Simulation summary

Calculations on ordered Ta0.375Nb0.625 in #47 with MS2 yield a formation energy from the elements of 0.00 eV per atom.
Calculations on LaBiV2O8 in #119 with PBE yield a formation energy from the elements of -2.44 eV per atom.
With HSE06, we obtain for In5GaAs6 in #8 (+1.2% biaxial strain in the (001) plane) (remark: doubtful: the step to a band edge, which was taken from another method's bands, may not hold here) a calculated lowest direct bandgap of 0.224 eV.
With LDA, we obtain for rock-salt CaS in Fm-3m a mean high-frequency relative permittivity of 5.394, a polarization-averaged long-wavelength refractive index of 2.322 and a signed birefringence (n_ε − n_ω) of 0.000.
With PBE+D3(BJ), we obtain for VTeSe in #156 a D(E) averaged from about 0.2 eV below to about 0.2 eV above E_F of 0.583 states/eV per atom, a mean magnitude of the group velocity on the Fermi surface of 3.116 10⁵ m/s, a spin polarization P close to the Fermi level of 2.49 % and a maximum local spin moment of 0.780 Bohr magnetons.
With SevenNet-l3i5 (machine-learned potential), we obtain for TiFeO3 in #63 a total-energy difference E − E_Pnma of 55.90 meV/atom.
Calculations on FeB-type YPt in #62 (+1.2% uniaxial strain along [001]) with r2SCAN yield a unit-cell edge length a of 7.052 angstrom, a length of lattice vector b of 4.463 angstrom, a c of 5.631 angstrom, a volumetric mass density of 10.64 g cm⁻³, an avg. NN distance r_NN of 2.897 angstrom and a minimum first-shell distance around Pt of 2.889 angstrom.
Calculations on Na2MgZnAs2 in #115 (+2% biaxial strain in the (001) plane) with PBEsol yield a lowest optical phonon frequency at Γ (imaginary shown as negative) of 93.94 cm^-1.
Calculations on ordered In0.5Al0.5N in #33 with PET-OMat-S (machine-learned potential) yield a total-energy difference E − E_R3m of -110.5 meV/atom.
Calculations on Ge4SSe2Te in #6 (+3% uniaxial strain along [001]) with LDA yield an average electron effective mass of 0.25 m₀.
Calculations on LaTa3O9 in #12 with r2SCAN (remark: doubtful) yield an average electron effective mass of 0.49 m₀.
With PBE, we obtain for ordered CdS0.5Se0.5 in #166 (+1.6% biaxial strain in the (0001) plane, other dimensions held) a strain energy per atom of 5.047 meV/atom and a mean biaxial stress (tension positive) of 2.219 GPa.